Simulation summary

[DD-PBE0 on HSE06 geometries] bixbyite In2O3 (Ia-3, No. 206), nitrogen substituting for oxygen (NO), charge 0, spin 1/2, about C1 symmetry: net unpaired spin on all indium atoms combined = 0.00 electrons, net unpaired spin on all nitrogen atoms combined = 0.83 electrons, net unpaired spin on all oxygen atoms combined = 0.17 electrons
[DFT-HSE06] InP, vacancy on the indium sublattice (VIn), charge -1, spin 1, about C2v symmetry (remark: a lower, rearranged state exists; the ground state is unsure): net unpaired spin on all indium atoms combined = 0.08 electrons, net unpaired spin on all phosphorus atoms combined = 1.92 electrons